Computed values

Cu substituting for Ni at the Σ11 (113)[1-10] symmetric tilt grain boundary in fluorite NiSi2 (one solute atom per 0.72 nm²) was studied in RPBE (remark: not checked against measurements), where its minimum segregation energy over all sites, relative to a substitutional site in bulk NiSi2 (negative if bound) equals -0.42 eV.